compound  space group  functional  theoretical VBM–CBM gap [eV]
Al3P2As  Cm, no. 8  DFT-PBEsol  1.28
Na3Cl2Br  P-3m1, no. 164  WC  4.22
MgLaPd2Si  I-4m2, no. 119  MS2  0.00
BeZnCd2S2Se2  Pm, no. 6  hybrid DFT (HSE06)  2.60